Task: estimate the HSE06+SOC result for Ti3B4 (Immm).
Answer: ratio of electrical conductivity to relaxation time at 300 K without doping 410 ×10¹⁸ per Ω m s, ratio of electrical conductivity to relaxation time at 600 K without doping 410 ×10¹⁸ per Ω m s and ratio of electrical conductivity to relaxation time at 900 K without doping 410 ×10¹⁸ per Ω m s

Q: What does r²SCAN+U give for Cd2Mn3O8 (No. 12)?
A: The phonon free energy at 50 K is 72 meV/atom, the phonon free energy at 100 K is 71 meV/atom, the phonon free energy at 200 K is 63 meV/atom, the phonon free energy at 298 K is 49 meV/atom, the phonon free energy at 600 K is -30 meV/atom and the phonon free energy at 1000 K is -189 meV/atom.